crystal, space group, method, result
orthorhombic Ca2Ni2Ge3, No. 63, DFT (r2SCAN), N_3d(EF) of Ca in states/(eV·Ca atom) 0.27; N_3d(EF) of Ni in states/(eV·Ni atom) 0.62; N_4s(EF) of Ge in states/(eV·Ge atom) 0.022; N_4p(EF) of Ge in states/(eV·Ge atom) 0.36
monoclinic Pd2Au2Zn7, No. 12, DFT (r2SCAN), N_4d(EF) of Pd in states/(eV·Pd atom) 0.14; N_5d(EF) of Au in states/(eV·Au atom) 0.058; N_3d(EF) of Zn in states/(eV·Zn atom) 0.005